MoNb₂Ti₄ [P1̄]
functional: DFT-r2SCAN
average net Bader charge per Ti atom: 0.58 e
average net Bader charge per Nb atom: -0.55 e
average net Bader charge per Mo atom: -1.23 e

Pt₂Pd [I4/mmm]
functional: DFT-r2SCAN
average net Bader charge per Pd atom: 0.14 e
average net Bader charge per Pt atom: -0.07 e

SrSiN2 [I-42d]
functional: DFT-r2SCAN
average net Bader charge per Sr atom: 1.49 e
average net Bader charge per Si atom: 3.14 e
average net Bader charge per N atom: -2.32 e

La8GeSe4S3 [R-3m]
functional: r2SCAN+rVV10
average net Bader charge per La atom: 1.57 e
average net Bader charge per Ge atom: -1.94 e
average net Bader charge per Se atom: -1.46 e
average net Bader charge per S atom: -1.59 e